Calculated properties

Q: What does r2SCAN molecular dynamics give for the Se PKA in WSe₂ (2H polytype, bonded to 3 W, 150-atom cell at 0 K, at r2SCAN+rVV10's lattice, kicked about 3° off [10-10], 65° from pointing at a bonded neighbour, on a line that passes 1.5 Å from the W atom 3.9 Å ahead, one trajectory after a recoil of 51.4 eV)?
A: The potential energy relative to the perfect crystal at 695.35 fs is 27.91 eV and the potential energy relative to the perfect crystal at 1040.34 fs is 19.86 eV.

Task: estimate the LAK ΔSCF on r2SCAN geometries result for an O atom (neighbours Ga at 1.85 Å (which has 4 O), Zn at 1.97 Å (3 O), In at 2.10 Å (5 O); 2.73 Å from the defect) at an O vacancy holding one H (charge +1; as H on metal; the missing O was bonded to 1 In and 2 Zn; nearest metals Zn at 1.7 Å, Zn at 1.7 Å, Zn at 2.8 Å, In at 3.0 Å and In at 3.3 Å) in amorphous 1:1:4 indium-gallium-zinc oxide (remark: not checked against measurements; a learned potential made the glass; includes a lasting rearrangement of the glass; without the cell's charged background, about 0.2 eV higher per unit of positive charge).
Answer: O 1s binding energy relative to the average for oxygen in the defect-free film -0.46 eV

Q: What does r2SCAN ΔSCF on r2SCAN+rVV10 geometries give for a surface Ti atom (bonded to 6 O; 1.6 Å below the adsorbate-free surface's top heavy atom) beside reacted MeSO3H (split into CH3O3S (on Ti) and H (on O)) on hydroxylated anatase TiO2(001), with 4.7 terminal OH per nm² (coverage 0.78 per nm²) (remark: its lab check passed, but had no case like this; the real surface's full reconstruction is left out; its calibration, in a metal, may not carry over; other products may be lower; less sure for a transition metal in a compound)?
A: The Ti 2p3/2 binding energy (referenced to the vacuum level of the adsorbate-free surface, calibrated to one measured line) is 463.35 eV.

Q: What does HSE06 hybrid DFT give for Fe on Ga's site next to Zn on Ga's site in beta-Ga2O3 (C2/m) (charge 0, spin 2, on the Ga site with 4 O at a mean 1.84 Å and the Ga site with 6 O at a mean 2.00 Å, about C1 symmetry, nucleus: O with 3 Ga at 1.88 to 2.12 Å and 1 Fe at 1.99 Å, 1.99 Å from the atom with the most spin)?
A: The ¹⁷O A-tensor eigenvalue of smallest magnitude is -6.49 MHz, the intermediate-magnitude principal value of the ¹⁷O hyperfine tensor is -7.98 MHz, the ¹⁷O principal hyperfine coupling constant (largest in magnitude) is -11.1 MHz and the core spin-polarisation contribution to A_iso(¹⁷O) is 0.83 MHz.

Q: What does r2SCAN meta-GGA give for layered hexagonal phase of AlN with an yttrium cation fraction of 33.3%, constrained to stay flat (clamped to the wurtzite phase's (0001) plane at +3% biaxial strain, one quasi-random Al32Y16N48 cell) (remark: not checked against measurements)?
A: The a is 3.451 angstrom and the unit-cell parameter c is 4.703 angstrom.

Task: estimate the r2SCAN meta-GGA result for an O atom (bonded to 2 In and 2 Zn; 3.64 Å from the defect) at interstitial H (charge -1; as a hydroxyl; nearest metals Zn at 2.3 Å, Zn at 2.4 Å, In at 2.8 Å, Zn at 3.0 Å and In at 3.0 Å) in amorphous ternary oxide containing indium and zinc in a mole ratio of 1 to 2 (remark: such values missed their lab check; a learned potential made the glass; it may ionize in a larger cell; metals trap two of the electrons, and in HSE06 such forms are almost never as stable as charge +1; the sign means little, as η is near 1).
Answer: electric quadrupole coupling constant C_Q of the O-17 nucleus -1.98 MHz and EFG asymmetry parameter η 0.90

Q: What does LDA on r2SCAN+rVV10 geometries give for a free-standing (110) film of 4 cation layers cut from α-PbO2-type (Pbcn) GeO2 (indexed on a 4.3 × 5.3 × 4.8 Å cell, with 3 H2O taken up on each face per 33 Å² cell) (remark: not checked against measurements; some molecules are loosely bound and turn easily; sensitive to the arrangement of H)?
A: The absolute electrostatic potential energy difference between the vacuum regions on either side of the slab is 0.01 eV.

Q: What does DFT (PBEsol) give for Au migration by the vacancy mechanism in Nb (Im-3m) (path: the lowest for long-range travel, on Nb's site, paired with a vacancy of Nb) (remark: this method makes the host too soft in shear; an unconfirmed saddle; this method missed its lab check)?
A: The E_m(ΔV/V_0 = -1.5%, hydrostatic strain) is 1.015 eV, the E_m(ΔV/V_0 = +1.5%, hydrostatic strain) is 0.988 eV, the migration energy at -2% biaxial strain in the (110) plane for the most favorable orientation is 0.905 eV, the migration energy at +2% biaxial strain in the (110) plane for the most favorable orientation is 0.936 eV, the activation energy for migration in the most favorable orientation, uniaxially stressed along [100] to -1% strain is 1.004 eV and the activation energy for migration in the most favorable orientation, uniaxially stressed along [100] to +1% strain is 1.008 eV.